formula  case  functional  remark  result
amorphous InGaZnO4 quenched at 3 K/ps  In atom (bonded to 6 O; 2.58 Å from the defect) at interstitial H (charge +1; as a hydroxyl; nearest metals In at 2.6 Å, Zn at 2.6 Å, In at 2.6 Å, Ga at 2.7 Å and Zn at 2.9 Å)  LAK on r²SCAN geometries  such values missed their lab check, which had only other elements; a learned potential made the glass; includes a lasting rearrangement of the glass  C_Q(¹¹⁵In) 219 MHz
non-crystalline In2O3  In atom (with a share of the trapped electrons; neighbours O at 2.07, 2.13, 2.14 and 2.40 Å; nearest metal In at 2.85 Å; 2.9 Å from the defect) at interstitial H (charge -1; as a hydroxyl; nearest metals In at 2.7 Å, In at 2.8 Å, In at 2.9 Å, In at 3.0 Å and In at 3.1 Å)  LAK on r²SCAN geometries  such values missed their lab check, which had only other elements; a learned potential made the glass; it may ionize in a larger cell; metals trap two of the electrons, and in HSE06 such forms are almost never as stable as charge +1  C_Q(¹¹⁵In) 343 MHz; electric field gradient asymmetry parameter 0.29
amorphous mixed oxide of indium, gallium and zinc in the atomic proportions 4:2:3  In atom (bonded to 6 O at 2.06 to 2.44 Å), defect-free, quenched sample 5  r2SCAN  such values missed their lab check, which had only other elements; a learned potential made the glass; the sign means little, as η is near 1  C_Q(¹¹⁵In) -314 MHz; electric field gradient asymmetry parameter 0.93
non-crystalline In-Ga oxide of metal composition In:Ga = 1:2  In atom (bonded to 5 O; to 6 O without the defect; 3.62 Å from the defect) at an O vacancy holding one H (charge +1; as H on metal; the missing O was bonded to 4 In; nearest metals In at 2.1 Å, In at 2.2 Å, In at 2.3 Å, Ga at 3.3 Å and In at 3.6 Å)  LAK on r²SCAN geometries  such values missed their lab check, which had only other elements; a learned potential made the glass  C_Q(¹¹⁵In) -375 MHz
amorphous mixed oxide of indium, gallium and zinc in the atomic proportions 3:1:2  In atom (bonded to 6 O; 2.59 Å from the defect) at an O vacancy holding one H (charge +1; as H on metal; the missing O was bonded to 3 In and 1 Zn; nearest metals Zn at 1.8 Å, In at 2.1 Å, In at 2.5 Å, In at 2.6 Å and Zn at 3.6 Å)  LAK on r²SCAN geometries  such values missed their lab check, which had only other elements; a learned potential made the glass  C_Q(¹¹⁵In) -208 MHz
amorphous In-Ga-Zn oxide (In:Ga:Zn = 5:1:6)  In atom (bonded to 6 O; 3.93 Å from the defect) at an O vacancy holding two H (charge 0; as two H on metals; the missing O was bonded to 1 In, 1 Ga and 1 Zn; nearest metals Zn at 1.9 Å, Ga at 1.9 Å, In at 2.3 Å, Zn at 3.4 Å and Zn at 3.5 Å)  LAK on r²SCAN geometries  such values missed their lab check, which had only other elements; a learned potential made the glass  C_Q(¹¹⁵In) 124 MHz
non-crystalline In-Ga oxide of metal composition In:Ga = 1:1  In atom (bonded to 6 O; 3.68 Å from the defect) at an O vacancy holding one H (charge -1; as H on metal; the missing O was bonded to 2 In and 1 Ga; nearest metals In at 1.8 Å, In at 2.1 Å, Ga at 2.1 Å, In at 3.7 Å and Ga at 3.7 Å)  HSE06 on r²SCAN geometries  such values missed their lab check, which had only other elements; a learned potential made the glass; metals trap two of the electrons, and in HSE06 such forms are almost never as stable as charge +1  C_Q(¹¹⁵In) -161 MHz
amorphous mixed oxide of indium, gallium and zinc in the atomic proportions 10:1:1  In atom (bonded to 6 O at 2.10 to 2.22 Å), defect-free, quenched sample 4  r²SCAN with semicore states  such values missed their lab check, which had only other elements; a learned potential made the glass  C_Q(¹¹⁵In) 152 MHz